First-principles data

When InAl2NP2(100) [Imm2] (film thickness 7.5 Å) is calculated with HSE06, the calculated smallest direct gap is 2.495 eV. When Sr2Ca2MgIn3 [R3m] is calculated with PET-OMat-S (machine-learned potential), the formation energy from the elements is -0.37 eV per atom. We ran r2SCAN+D3(BJ) on Hf3ZrTaS6Se4 [Cm] and found that its crystal density is 6.368 g cm⁻³, its mean nearest-neighbour (NN) spacing is 2.542 Å, its a-axis length is 31.40 Å, its unit-cell parameter b is 3.618 Å, its c-axis length is 6.041 Å and its lattice parameter β (conventional cell) is 90.47 deg. When MgPbSnS3(11-20) [P3m1] (film thickness 9.9 Å) is calculated with PBEsol, the electron affinity χ is 3.68 eV. When BaSrBiF2 [I4mm] is calculated with LDA, the lowest zone-center optical phonon frequency (negative if imaginary) is 68.98 cm⁻¹. When a neutral Nb-on-Mo antisite (site 3 of 3) in Nb6Mo5Pt [C2/m] (24-atom cell, from the pure elements) is calculated with HSE06 (remark: doubtful: it includes the strain energy of another functional's geometry), the formation energy is 0.17 eV. When ordered Ba0.5Sr0.5YF5 [C2/m] is calculated with PET-MAD-S 1.6 (machine-learned potential), the formation energy from the elements is -4.27 eV per atom. We ran r2SCAN on the neutral antimony vacancy in LiScRhSb [F-43m] (64-atom supercell) (remark: doubtful: the moment doesn't fit the electron count, so bands are partly filled on this k-mesh) and found that its total spin magnetic moment of the cell is 3.25 μ_B and its largest local spin magnetic moment μ_spin is 0.130 μ_B.